First-principles data

HoAuSb (No. 216) by r2SCAN → calculated density 10.50 g/cc, decomposition energy ΔEd (compound minus competing phases) 186 meV/atom, DOS at EF 0.66 per eV per atom